Simulation summary

tetragonal Bi<sub>2</sub>LuO<sub>4</sub>I in P4/mmm, no. 123 by r2SCAN meta-GGA → r2SCAN full-QHA average linear CTE at room temperature 16.8 ppm/K, fraction of the positive thermal expansion cancelled by negative-Grüneisen phonons at room temperature (r2SCAN) 0.0 %
beta-Ca<sub>3</sub>N<sub>2</sub> by r²SCAN, fully quasi-harmonic → r2SCAN full-QHA average linear CTE at room temperature 10.0 ppm/K
monoclinic Ba(OH)<sub>2</sub>·H<sub>2</sub>O in Cm, no. 8 by r²SCAN+rVV10 → r2SCAN full-QHA average linear CTE at room temperature 34.4 ppm/K, fraction of the positive thermal expansion cancelled by negative-Grüneisen phonons at room temperature (r2SCAN) 2 %
hexagonal InPtY in P-62m, no. 189 by r2SCAN meta-GGA → r2SCAN full-QHA average linear CTE at room temperature 12.6 ppm/K, absolute ratio of negative- to positive-Grüneisen mode contributions to thermal expansion at room temperature, calculated with r²SCAN 1 %